SevenNet-0 (machine-learned potential) run on In3GaPAs3 (Cm), -2% biaxial strain in the (001) plane finished: strain-induced change in total energy = 5.316 meV atom⁻¹, mean in-plane stress (negative in compression) = -1.565 GPa
MVS run on RbAu2PSe4 (I222), +2.25% biaxial strain in the (001) plane finished: electron band mass = 0.93 m_0
DFT (PBEsol) run on In7N3Sb2As2 (P1) finished: atomic volume = 23.0 A^3/atom
HSE06 hybrid DFT run on KVN2 (No. 227) finished: theoretical minimum direct band gap = 1.314 eV, Voigt–Reuss–Hill shear modulus = 37.53 GPa, Hill-averaged Young's modulus = 101.9 GPa, single-crystal elastic constant C11 = 148.4 GPa, single-crystal elastic constant C12 = 104.7 GPa, single-crystal elastic constant C44 = 53.90 GPa
PET-MAD-S 1.6 (machine-learned potential) run on Li2Ga2Se3S (No. 42) finished: minimum optical phonon frequency ω_min at the Γ point (imaginary modes negative) = -136.8 cm^-1
MACE-MPA-0 (machine-learned potential) run on Fe3GaAl2 (No. 123) finished: minimum optical phonon frequency ω_min at the Γ point (imaginary modes negative) = 142.4 cm^-1
N12 run on Zr3NbAl2C2 (No. 156) finished: atomic volume = 16.1 A^3/atom
DFT (PBEsol) run on CdHg3MgTe5 (No. 160), pressurized to 3 GPa finished: atomic volume = 32.2 A^3/atom
r2SCAN meta-GGA run on ScAsS4 (No. 82) (remark: without LO-TO splitting) finished: ω_max(Γ) = 408 cm^-1
SevenNet-l3i5 (machine-learned potential) run on LaAuGa (No. 194) finished: Voigt–Reuss–Hill shear modulus = 21.31 GPa, Hill-averaged Young's modulus = 57.60 GPa, polycrystalline Poisson's ratio ν (Hill average) = 0.351, longitudinal wave speed cL in a polycrystal = 3.184 km s⁻¹, polycrystalline transverse sound velocity = 1.524 km s⁻¹, Debye temperature derived from elastic moduli = 175.8 K
r2SCAN meta-GGA run on CoAl2 (Fm-3m) finished: E_form = -0.22 eV atom⁻¹
r2SCAN meta-GGA run on Hg5SeTe4 (No. 119), +5.4% shear, axes [001] and [110] finished: strain-induced change in total energy = 6.089 meV atom⁻¹, τ_shear = 1.058 GPa
HSE06 hybrid DFT run on Ba3ZnN2O (P4/mmm) finished: electron band mass = 0.55 m_0
optB88-vdW run on Ag2TeI6 (No. 148) finished: single-crystal elastic constant C13 = 11.47 GPa, single-crystal elastic constant C33 = 21.16 GPa, single-crystal elastic constant C44 = 6.48 GPa, polycrystalline Poisson's ratio ν (Hill average) = 0.317
B3PW91 run on HfS2 (hafnium disulphide) (No. 187) finished: theoretical minimum direct band gap = 2.170 eV, median optical excitation energy = 6.836 eV
MACE-MPA-0 (machine-learned potential) run on monoclinic BaBiO3 (C2/m) finished: E_form = -1.98 eV atom⁻¹